Calculated properties

Compound & Space group & System & Functional & Remark & Surface energy per unit area [J/m^2] \\
\hline
HfTiO$_4$ (100) surface & C2/m & 10.0 Å film & PBEsol & - & 1.3 \\
CsKPtCl$_3$Br$_3$ (11$\bar{2}$0) surface & R3m & 11.2 Å film & PET-OMAD-S (machine-learned potential) & - & 0.1 \\
CaMgSi (010) surface & Pnma & 8.8 Å film & LDA & doubtful: it includes the strain energy of another functional's geometry & 1.1 \\
rock-salt AgCl (001) surface & Fm$\bar{3}$m & 8.4 Å film & LDA & doubtful: it includes the strain energy of another functional's geometry & 0.4 \\
HfZrSi2 & Pmn21 & (100) surface, 5.6 Å film & PBEsol & - & 2.0 \\
GeTe (10$\bar{1}$0) surface & P6$_3$/mmc & 7.4 Å film & PBEsol & - & 0.3 \\
rutile VO2 & P42/mnm & (100) surface, 9.1 Å film & CHGNet 0.3.0 (machine-learned potential) & - & 0.5 \\
CdMgTe2 & P3m1 & (11-20) surface, 4.6 Å film & PBEsol & - & 0.3 \\
Ta2Nb3N5 & Amm2 & (010) surface, 7.4 Å film & PBE & - & 3.0 \\
Zr$_4$CAs$_4$ (100) surface & I4/mmm & 9.3 Å film & PBEsol & - & 0.7 \\
B2 RuAl (110) surface & - & 6.4 Å film & MACE-MPA-0 (machine-learned potential) & - & 2.3 \\
GaAl$_7$ (11$\bar{2}$0) surface & R$\bar{3}$m & 6.9 Å film & PET-MAD-S 1.6 (machine-learned potential) & - & 1.0 \\
HfNb$_2$ (11$\bar{2}$0) surface & P$\bar{3}$m1 & 7.1 Å film & PBEsol & - & 2.1 \\
rock-salt ZnO (110) surface & Fm$\bar{3}$m & 13.8 Å film & BLYP & doubtful: it includes the strain energy of another functional's geometry & 1.1 \\
HfTiGe$_2$Si$_2$ (110) surface & F222 & 4.4 Å film & PET-MAD-S 1.6 (machine-learned potential) & - & 1.2 \\
In2GaAsSb2 & Imm2 & (010) surface, 20.2 Å film & PET-OMat-S (machine-learned potential) & - & 0.4 \\
high-temperature clinoenstatite (MgSiO$_3$) & - & (001) slab, 7.4 Å film & PBEsol & - & 1.3 \\
L10 NiFe & P4/mmm & (101) surface, 4.1 Å film & PBE & - & 2.1 \\
VAu$_4$ (110) surface & I4/m & 4.5 Å film & PET-OMat-S (machine-learned potential) & - & 1.0 \\
ThGaSi (100) surface & I$\bar{4}$m2 & 4.2 Å film & r²SCAN & - & 1.3 \\
Ti$_3$CN$_2$ (001) surface & I4/mmm & 6.4 Å film & PBEsol & - & 1.4 \\
GeSiO$_4$ (100) surface & C2/m & 4.4 Å film & SevenNet-0 (machine-learned potential) & - & 1.6 \\
cubic LiI (110) surface & - & 8.4 Å film & LAK & doubtful: it includes the strain energy of another functional's geometry & 0.2 \\
BeZnSTe (11$\bar{2}$0) surface & R3m & 5.9 Å film & PBE & - & 0.1 \\